Computed values

crystal  symmetry  system  theory  remark  result
Na2AgBr3 (sodium silver bromide)  P-3m1, trigonal  -  optB86b-vdW  -  density 4.29 g/cm³; energy above competing phases 6 meV/atom
GeKPrSe4  P21, monoclinic  -  DFT (r2SCAN)  4f moments left out  net moment 0.00 μB per atom
Sr2CdN2 (strontium cadmium nitride)  I4/mmm, tetragonal  spin polarisation off  DFT (r2SCAN)  -  bulk modulus 69 GPa
Ba2Mn3As3F  P4/mmm  -  r2SCAN+rVV10  -  net moment 0.00 μB per atom
Ba2ZrSe4 (barium zirconium selenide)  I4/mmm, tetragonal  -  r2SCAN+rVV10  -  mass that the first step gives off as Se 5.8 %
LiSrAs (lithium strontium arsenide)  P-6m2, hexagonal  -  DFT (r2SCAN)  -  computed band gap 1.02 eV
Ti3V2Sn3 intermetallic  P63/mcm, hexagonal  double counting: fixed, kelvin: 600  PBEsol+DMFT at 600 K with a fixed double counting, paramagnetic  -  paramagnet's gap by DMFT 0.0 eV; mass enhancement by DMFT 1.4; electronic heat capacity coefficient γ by DMFT, per formula unit 36.9 mJ/(mol K²); paramagnet's largest lasting local moment along one axis by DMFT 0.5 μB; largest instantaneous local moment along one axis by DMFT 2.03 μB
ClSW  F-43m, cubic  -  rev-vdW-DF2  -  energy of formation -0.83 eV per atom
RaCa2Bi2 intermetallic  P-3m1, trigonal  -  r2SCAN+rVV10  -  volume 41.7 Å³ per atom
NiP4Si3  Fmm2, orthorhombic  -  DFT (PBE)  -  energy of formation -0.23 eV per atom
F2S9Zr5  C2/m, monoclinic  -  r2SCAN+rVV10  -  computed least direct gap 1.18 eV
Ti8C5 (titanium carbide)  R-3m, rhombohedral  -  DFT (r2SCAN)  -  density 4.58 g/cm³; energy above competing phases 21 meV/atom; cohesive energy 6.66 eV/atom; states at Fermi level 0.34 per eV per atom